Simulation summary

crystal & symmetry & case & theory & remark & result \\
\hline
Ni$_{2}$Mo & I4/mmm & (001) slab, 10.7 Å thick & DFT (PBEsol) & - & E$_{surf}$ 2.48 J/m2 \\
IrCoTa$_{2}$Ge$_{2}$ & Pmc2$_{1}$ & - & r2SCAN meta-GGA & - & average distance between Ir and its 4 nearest neighbours 2.466 angstrom \\
Ni2B & I4/mcm & Rh substituting for Ni, 1 in 16 & HSE06 hybrid DFT & - & DOS near E$_{F}$ (about ±0.4 eV) 0.381 states/eV per atom \\
Si2GeSn & Ama2 & neutral Sn vacancy, 32-atom cell, from the pure elements & HSE06 hybrid DFT & doubtful: it includes the strain energy of another functional's geometry & defect formation enthalpy ΔH$_{f}$ 0.42 eV \\